Computed values

formula; space group; system; functional; result
VOCl; Pmmn, No. 59; -; r²SCAN+U+rVV10; "Bader volume averaged over V sites 8.5 Å3; Bader volume averaged over O sites 12.1 Å3; Bader volume averaged over Cl sites 28.6 Å3"
Mg₂IrSb; P6₃/mmc, No. 194; -; r2SCAN; "Bader volume averaged over Mg sites 6.4 Å3; Bader volume averaged over Ir sites 35.9 Å3; Bader volume averaged over Sb sites 27.4 Å3"
CuAu6Al3; P21/m; -; r2SCAN; "mean atoms-in-molecules (AIM) charge on Cu 0.17 e; mean atoms-in-molecules (AIM) charge on Au -0.97 e; mean atoms-in-molecules (AIM) charge on Al 1.89 e"
CsNaZnS₂; C2/c, No. 15; -; r²SCAN+rVV10; "electron mass 12° off the c-axis 0.27 m_e; me* at 12° from the (100) plane normal 0.29 m_e; b-axis electron effective mass 0.31 m_e"
Ra₂V₃HP₆O₂₂; P1̄, No. 2; -; r²SCAN+U; ΔHf -2.7 eV per atom
InMoOF₂; P4/mmm, No. 123; -; HSE06; calculated band-gap energy 1.3 eV
GaOF; Fddd; -; r²SCAN shifted to the HSE06 gap; "refractive index extrapolated to infinite wavelength 1.77; optical permittivity ε_opt 3.12; index of refraction at 589 nm 1.79; optical birefringence (λ → ∞) 0.021; optical anisotropy Δn (589 nm) 0.021; Abbe coefficient 52"
Ba₂CaPt₄Sb₃; P4̄m2, No. 115; -; r²SCAN+rVV10; "nearest-neighbour Pt–Sb distance 2.65 Å; nearest-neighbour Ca–Pt distance 2.80 Å; nearest-neighbour Ba–Pt distance 3.50 Å"
Ba8InGe2; C2/m; -; r2SCAN; stiffness coefficient c46 -2.0 GPa
RbHg₂AuCl₈; P1̄, No. 2; -; r²SCAN+rVV10; "occupation n_3p per Cl atom 5.5; band center ε_3p − E_VBM of occupied Cl states -1.64 eV"
Zn₂PtO₄; P4₃22, No. 95; -; r2SCAN; "nearest-neighbour Zn–O distance 1.97 Å; nearest-neighbour Pt–O distance 2.01 Å"
Zr2Ru5InSi2; P4/mbm; -; r2SCAN; "occupation n_4d per Zr atom 2.8; Zr 4d-band center vs. EF (occupied states) -2.48 eV; occupation n_4d per Ru atom 7.5; Ru 4d-band center vs. EF (occupied states) -2.48 eV; occupation n_5s per In atom 1.0; In 5s-band center vs. EF (occupied states) -6.41 eV"
Sr2CuTaS5; Cmc21; -; r2SCAN; "nearest-neighbour Cu–S distance 2.26 Å; nearest-neighbour Ta–S distance 2.36 Å; nearest-neighbour Sr–S distance 2.88 Å"
IrZn₂; Cmcm, No. 63; 193Ir Mössbauer spectrum; r2SCAN; Ir isomer shift relative to Ir metal -0.81 mm/s
La₆RhAl₂; P6̄2m, No. 189; -; r2SCAN; "nearest-neighbour La–Rh distance 2.92 Å; nearest-neighbour La–Al distance 3.35 Å"
W₂MoAl₄Ge₂; C2, No. 5; -; r2SCAN; "colour parameter L* 72; CIE a* 2; b* coordinate in CIELAB colour space 0.00; chroma in the CIE L*a*b* colour space 2"
CaRe₃(OH)₃S₄·3H₂O; P3̄, No. 147; -; r²SCAN+rVV10; "occupation n_5d per Re atom 5.4; band center ε_5d − E_VBM of occupied Re states -2.91 eV; occupation n_2p per O atom 5.1; band center ε_2p − E_VBM of occupied O states -4.81 eV; occupation n_1s per H atom 0.3; band center ε_1s − E_VBM of occupied H states -7.87 eV"
MgIr₈; I4/mmm, No. 139; -; r2SCAN; "occupation n_5d per Ir atom 7.9; Ir 5d-band center vs. EF (occupied states) -3.76 eV"
Fe₂GeI₈; C2/m, No. 12; -; r²SCAN+U+rVV10; absolute local spin moment on Fe including SOC 3.77 μ_B
ZnNb₆S₈; P3̄, No. 147; -; r2SCAN; "Bader volume averaged over Zn sites 24.6 Å3; Bader volume averaged over Nb sites 13.2 Å3; Bader volume averaged over S sites 21.0 Å3"
C₁₅H₁₅F₃N₂O₂S; P1̄, No. 2; -; r²SCAN+rVV10; "Bader volume averaged over C sites 8.7 Å3; Bader volume averaged over H sites 5.9 Å3; Bader volume averaged over O sites 15.2 Å3; Bader volume averaged over N sites 13.2 Å3; Bader volume averaged over S sites 30.9 Å3; Bader volume averaged over F sites 15.7 Å3"
Hf₄Zr₃N₈; C2/m, No. 12; -; r2SCAN; ρλ figure of merit along the worst transport axis 13.8 ×10⁻¹⁶ Ω m²
CsSb₂S₄; P1̄, No. 2; -; r²SCAN+rVV10; "Bader volume averaged over Cs sites 35.3 Å3; Bader volume averaged over Sb sites 23.5 Å3; Bader volume averaged over S sites 28.7 Å3"
BaRuOF₄; Pbcm, No. 57; -; r²SCAN shifted to the HSE06 gap; "refractive index extrapolated to infinite wavelength 2.24; optical permittivity ε_opt 5.02; optical birefringence (λ → ∞) 1.025; optical anisotropy Δn (589 nm) 4.895; threshold energy for direct absorption of 1 per micrometer 2.02 eV; calculated absorption onset relative to the band gap 0.00 eV"